[mBEEF] Sr2La6LiMg3 (space group I4mm): density of states within about 0.4 eV of the Fermi level = 1.222 states/eV per atom
[r²SCAN] In2Ga3P3S3 (space group Pm), neutral Ga vacancy (next to 3 P and 1 S), 33-atom cell: calculated gap between filled and empty levels = 0.000 eV
[HSE] MgCdIr2Rh2Al2 (space group P-4m2): calculated band gap = 0.00 eV
[GGA-PBEsol] K2MoOF5 (space group I4mm): volume = 16.7 Å³ per atom
[HSE] Nb2WMoC4 (space group P3m1), (11-20) facet, d_slab = 4.4 Å: density of states within about 0.2 eV of the Fermi level = 0.302 states/eV per atom
[DD-RSH-CAM] Zn4SnGeO8 (space group C2/m), neutral O vacancy defect (next to 1 Sn and 3 Zn), 28 atoms/cell: calculated widest gap near the Fermi level = 3.468 eV, calculated gap between filled and empty levels = 3.468 eV
[vdW-DF-cx] TiVRuSn (space group F-43m), (110) facet, d_slab = 11.1 Å: work function = 4.04 eV
[MACE-MPA-0 (machine-learned potential)] Ga8PAs7 (space group R3), Si replacing Ga (site 2 of 4), 1 of 16 replaced: substitution energy = 0.38 eV
[PBEsol+D3] AgCu2Al2 (space group P4/mbm), (100) facet, d_slab = 10.7 Å: calculated band gap = 0.00 eV
[r2SCAN+SOC] Sc5RhGa4 (space group P4/mmm), (110) facet, d_slab = 9.3 Å: density of states within about 0.2 eV of the Fermi level = 0.693 states/eV per atom
[r2SCAN+D3(BJ)-ATM] Ba8RhAu4 (space group R-3m): density of states within about 0.4 eV of the Fermi level = 0.717 states/eV per atom
[vdW-DF] CrMnAl2 (space group P4mm), (110) facet, d_slab = 8.2 Å: density of states within about 0.2 eV of the Fermi level = 0.543 states/eV per atom